Formula; Space group; experimental value; Functional; Calculated electronic band gap [eV]
monoclinic Ga2S3; Cm; Ga2S3 (α): band gap = 3.42 eV (77 K, transmission and reflectivity); r2SCANh; 2.6
trigonal WCrSi4C6; P3m1; -; r2SCAN+SOC; 0.0